Simulation summary

At the HSE06+D3(BJ) level, an O dangling bond (backed by two Al) with added H near the interface of amorphous Al2O3 on monolayer MoS2 (0.9 Å into the amorphous Al2O3 from interface 2) (remark: one site in one model; a lower structure may be missing; not checked against measurements) shows a passivation reaction energy (negative if exothermic) exchanging atoms with H2 molecules (Fermi level at mid-gap of monolayer MoS2) of -1.51 eV.
According to PBEsol (partly with r²SCAN force constants) + T-matrix and Boltzmann transport, a N_{As} center in zinc-blende GaAs (neutral, 1e20 defects/cm³) (remark: the same calculation in r2SCAN missed its lab check) has a phonon thermal conductivity degradation (T = 300 K) of 23 % and a 1/κ_defective − 1/κ_pristine at 300 K of 8.5 m K/kW.
According to DFT (PBEsol), Ni segregated at the Σ9 (114)[1-10] symmetric tilt grain boundary in bcc Mo (one solute atom per 0.84 nm²) (remark: only its sign in r2SCAN was checked against measurements) has a Δ(2γ_int) per solute atom in the Rice-Wang model, solute in the as-cleaved position (negative = embrittling) of 0.00 eV.
At the r²SCAN+rVV10 level, a shorted capacitor of monoclinic (P21/c) Hf0.5Zr0.5O2 (001) between Ti-ended TiN(111) electrodes (8 cation planes thick, ordered alloy, clamped to the polar phase's lattice, twofold axis a along the polar phase's long axis, rock-salt TiN strained to fit the film, abrupt single-domain model) (remark: not checked against measurements) shows a zero-field P_z of the mid-film structure (cubic fluorite reference) of 0.1 μC cm⁻², an electric displacement field (D) at the film midplane of 0.2 μC cm⁻² and an out-of-plane strain at the film centre with respect to bulk constrained to the same in-plane lattice of 1.2 %.
According to DFT (r2SCAN), a P_{i} center in NiAl in Pm-3m (another low site, P next to 4 Ni and 2 Al, 1.41 Å from the nearest ideal Ni site) has a net Bader charge of phosphorus of -1.51 e and a V_Bader(P) of 16.6 Å3.
At the ωB97M-V//ωB97X-D3(BJ) level, the gas-phase dissociation GeMe(OMe)2⁻ → Ge(OMe)2⁻ + CH3 (remark: not checked against measurements) shows a dissociation energy at 0 K of 2.77 eV.
At the RPBE//rev-vdW-DF2 level, Co(0001) with adsorbed CH3N(C)CH2CNC (remark: the same calculation in rev-vdW-DF2 missed its lab check) shows an energy of formation from CH4(g), NH3(g) and H2(g) of 9.26 eV.
At the ωB97X-D3(BJ) level, the gas-phase abstraction Ir(MeCp)(chd) + H → Ir(cyclo[CH2CHCHCHCHCH])(MeCp) + H2 (chd: 1,3-cyclohexadiene) shows a reaction entropy ΔS_r (298 K, 1 bar) of 25.4 J/(mol K) and a zero-point vibrational energy contribution to the heat of reaction of -11.7 kJ/mol.
According to hybrid DFT (HSE06), an Au_{i} center in diamond cubic Si in Fd-3m (net spin 1 μB at charge 0 and 0 μB at charge -1, in a metastable form at charge 0) (remark: one charge is never the lowest (negative U); the carrier changes its orbital on the way; one vibration describes it poorly; from an extrapolated curve; such barriers missed their lab check, and real ones can be far lower) has an electron capture barrier E_b (classical, CCD, initial charge state q = 0) of 0.27 eV and a Marcus electron-capture barrier, q = 0 of 0.01 eV.
At the DFT (r2SCAN) level, Y3Ru in Pnma (r2SCAN structure, axes c < a < b) shows a (ρ₀λ)_a, constant mean free path of 45.2 ×10⁻¹⁶ Ω m², a resistivity–mean free path product for transport along b, constant-λ approximation of 31.4 ×10⁻¹⁶ Ω m², a ρ₀λ product along c (constant mean free path approximation) of 33.4 ×10⁻¹⁶ Ω m² and a resistivity × mean free path (constant MFP, based on direction-averaged conductivity) of 35.7 ×10⁻¹⁶ Ω m².
According to HSE06-D3(BJ)//r²SCAN+rVV10, the reaction [C2H3O2]* + Ru(PhEt)(Et-chd) → [C2H3O2]Ru(PhEt)* + Et-chd (Ru(PhEt)(Et-chd) = (1-ethyl-1,4-cyclohexadiene)(ethylbenzene)ruthenium) at a full inhibitor layer of acetic acid (bound by AcOH + OH* → C2H3O2* + H2O; 3.4 per nm²) on amorphous SiO2 with 4.1 OH per nm² (1.45 nm² cell) (remark: not checked against measurements; one patch of a glass that a learned potential made; the slab has a lower form) has a ΔE_rxn (separated reactants → separated products) of 2.39 eV.
At the HSE06 on r²SCAN geometries level, a Zn atom (neighbours O at 1.97, 1.98, 1.99 and 2.01 Å; nearest metal Ga at 2.83 Å; 5.25 Å from the defect) at an O vacancy holding one H (charge 0; as H on metal; the missing O was bonded to 4 Zn; nearest metals Zn at 1.5 Å, Zn at 2.3 Å, Zn at 2.9 Å, Zn at 3.1 Å and Zn at 3.2 Å) in amorphous indium gallium zinc oxide with an atomic ratio of In:Ga:Zn = 1:1:4 (remark: not checked against measurements; a learned potential made the glass; it may ionize in a larger cell; the isotropic part lacks core polarization; this form is never the stable one in HSE06) shows an isotropic part of the ⁶⁷Zn hyperfine interaction of 27.1 MHz, a ⁶⁷Zn HFC tensor principal value of least magnitude of 26.5 MHz, a principal value of A(⁶⁷Zn) with the second-largest magnitude of 26.5 MHz and a ⁶⁷Zn hyperfine tensor eigenvalue of greatest magnitude of 28.4 MHz.